With DD-PBE0 on HSE06 geometries, we obtain for F on O's site next to La on Hf's site in monoclinic HfO2 (P21/c) (charge -1, spin 1/2, on the O site with 3 Hf at a mean 2.08 Å, about C1 symmetry, nucleus: Hf with 7 O at 2.05 to 2.23 Å, 3.36 Å from the atom with the most spin) (remark: this charge is never the stable one) a net spin within the atom's Voronoi cell of 0.030 electrons.

Calculations on the polar Pca2₁ phase of HfO2 with 6.25 cat.% Si and 6.25 cat.% Ti (stress-free, one quasi-random Hf28Si2Ti2O64 cell, uniform polarization reversal through the tetragonal structure) with LDA (remark: the same calculation in r2SCAN+rVV10 missed its lab check; the polar phase is strongly distorted; the tetragonal structure is distorted; real films switch at far lower fields) yield an intrinsic coercive field from the maximum slope of the switching path, forward of 11.5 MV/cm and a homogeneous-switching coercive field from the path's steepest slope, backward of 12.4 MV/cm.

Calculations on gaseous AlH(CF3) (name: hydrido(trifluoromethyl)aluminium) with binary-encounter-Bethe (BEB) theory on G0W0 levels//ωB97X-D3(BJ) (remark: not checked against measurements) yield an electron-impact TICS at 70 eV of 8.28 Å², an electron-impact TICS at 100 eV of 8.44 Å², an electron-impact TICS at 200 eV of 7.25 Å², an electron-impact TICS at 500 eV of 4.58 Å² and an electron-impact TICS at 1000 eV of 2.87 Å².

With r2SCAN, we obtain for Al at the W Σ3 (111) symmetric tilt GB with [1-10] tilt axis (bcc) (substituting on the most open W site, one solute atom per 0.70 nm²) (remark: this method missed its lab check) an energy of the segregated solute minus that of the solute on a substitutional site in bulk W of -0.41 eV.

With rev-vdW-DF2, we obtain for Ni(tmeda)(C2H4)Cl adsorbed on Al-terminated NiAl(100) (tmeda: tetramethylethylenediamine) (remark: a bond is so stretched that an adsorbate may be little more than its pieces; some starts fell apart, so it may be short-lived) a nearest-neighbour Ni_ads–Al_surf distance of 2.46 Å, a nearest-neighbour C_ads–Al_surf distance of 2.00 Å, a nearest-neighbour Cl_ads–Al_surf distance of 2.46 Å, a r(Ni–C) within the adsorbate of 1.94 Å, a C–C bond length in the adsorbate of 1.52 Å and a length of the longest C-N bond within the adsorbed species of 1.48 Å.

Calculations on atomic I adsorbed on Co/Si-terminated CoSi(100) precovered with 3.2 Me-amd per nm² (1.56 nm² cell, Me-amd: N,N'-dimethylacetamidinate) with optB88-vdW//rev-vdW-DF2 (remark: the same calculation in rev-vdW-DF2 missed its lab check on clean surfaces; the layer has a lower arrangement that the search missed; the clean surface's cell may differ in width) yield a coverage-induced change in adsorption energy from the clean surface (positive if weaker) of 0.05 eV.

Calculations on an O atom (neighbours Zn at 1.89 Å (which has 3 O), Zn at 1.93 Å (4 O), Zn at 2.06 Å (5 O), Zn at 2.14 Å (5 O); 2.22 Å from the defect) at an O vacancy with one H 3.5 Å away (charge 0; as H on metal; the missing O was bonded to 1 Ga and 3 Zn; the metals nearest to the vacant site are Zn at 1.6 Å, Zn at 2.0 Å, Zn at 2.0 Å, Zn at 2.2 Å and Zn at 3.2 Å) in amorphous multicomponent oxide with In, Ga and Zn cations in a mole ratio of 2:1:3 with HSE06 on r²SCAN geometries (remark: not checked against measurements; a learned potential made the glass; this form is never the stable one in HSE06) yield a ¹⁷O isotropic hfcc of -29.2 MHz, a ¹⁷O hyperfine coupling A_xx (smallest-magnitude principal value) of -19.9 MHz, a principal ¹⁷O HFCC (middle in magnitude) of -20.2 MHz and a largest-magnitude principal component of the oxygen-17 hyperfine interaction of -47.4 MHz.

With r²SCAN+rVV10, we obtain for the reaction O-B(OiPr)2* + H2O → O-B(OH)(OiPr)* + iPrOH (co-reactant's ligand exchange; following O-H* + B(OiPr)3 → O-B(OiPr)2* + iPrOH; the grafted B is bonded to one O of the surface) on α-cristobalite SiO2(101) with 4.9 single silanols per nm² (1.63 nm² cell) a lower bound on the imaginary frequency of the transition state of 669 cm^-1.

Calculations on the mean spectrum of 8 random O atoms in amorphous In-Ga-Zn oxide (In:Ga:Zn = 3:1:1) (defect-free, quenched sample 7, 1 eV broadening, energy scale calibrated to ZnO's measured peak) with r²SCAN with half a core hole (remark: not checked against measurements; a learned potential made the glass) yield an O K-edge peak absorption cross section (single peak) of 0.96 Mb.

With LAK on r²SCAN geometries, we obtain for a Ga atom (bonded to 4 O; 3.23 Å from the defect) at an O vacancy (charge 0; the missing O was bonded to 2 Ga and 1 Zn; nearest metals Zn at 1.6 Å, Ga at 1.7 Å, Ga at 2.4 Å, Ga at 3.1 Å and Ga at 3.2 Å) in amorphous GaZnO_x (Ga/Zn = 2/1) (remark: such values missed their lab check; a learned potential made the glass) a ⁷¹Ga C_Q of 14.2 MHz.

With HISS, we obtain for a near-interface O vacancy complexed with 2 H atoms at a-SiO2/β-Ga2O3(-201) (1.0 Å into the β-Ga2O3 from interface 1) (remark: one site in one model; a metastable level in HSE06; the passivant doesn't stay bonded at the defect; its depth differs with its charge; the same calculation in HSE06 missed its lab check) a (+2/+1) charge-state transition level above the valence-band edge of β-Ga2O3 of 4.63 eV.

With rev-vdW-DF2, we obtain for the band of the Ge-H stretch of GeH2 bonded to C and Si (the higher in wavenumber of 2 such; one mode per cell) at the reacting site after the step GeH3CH3(g) → GeH2CH3* + H* (at the two atoms of one dimer (bare Si and bare Si)) on clean Si(001)-2×1 (2.4 nm² cell) (remark: the product may have lower forms) a harmonic frequency of 2043 cm^-1.

Calculations on an O atom (bonded to 3 Ga; 3.33 Å from the defect) at interstitial H (charge +1; as a hydroxyl; nearest metals Ga at 2.4 Å, Zn at 2.5 Å, Zn at 2.5 Å, Ga at 2.6 Å and Ga at 2.8 Å) in amorphous GaZnO_x (Ga/Zn = 5/1) with r2SCAN (remark: not checked against measurements; a learned potential made the glass; without the cell's charged background, about 0.2 eV higher per unit of positive charge; with the core hole its sign may differ) yield an initial-state ΔBE(O 1s) vs. the O mean in the defect-free film of 0.47 eV and an initial-state O 1s core-level binding energy shift relative to the same atom in the defect-free structure of 0.26 eV.

Calculations on the nitrogen–copper complex (N_O–Cu_i) in alpha-Al2O3 (R-3c) (charge -1, spin 1/2, about C1 symmetry, nucleus: O with 4 Al at 1.85 to 2.08 Å, 2.08 Å from the atom with the most spin) with r²SCAN on HSE06 geometries (remark: this charge is never the stable one) yield a net spin within the atom's Voronoi cell of 0.104 electrons.

Calculations on an O atom (bonded to 2 In and 2 Zn at 2.02 to 2.22 Å) in amorphous In-Zn oxide (In:Zn = 1:2) (defect-free, quenched sample 3) with r²SCAN with semicore states (remark: such values missed their lab check; a learned potential made the glass) yield a ¹⁷O quadrupolar coupling constant C_Q of 2.20 MHz.

With HSE06, we obtain for the strontium–titanium complex (Sr_Hf–Ti_Hf) in ordered Hf0.5Zr0.5O2 (Pc) (polar orthorhombic phase, Hf and Zr in alternate (001) planes, charge -1, spin 1/2, about C1 symmetry, nucleus: Zr with 7 O at 2.02 to 2.30 Å, 3.97 Å from the atom with the most spin) (remark: this charge is never the stable one; the isotropic part is numerically unsure by about 3 MHz; the isotropic part lacks core polarization) a ⁹¹Zr Fermi contact term A_iso of -18.8 MHz.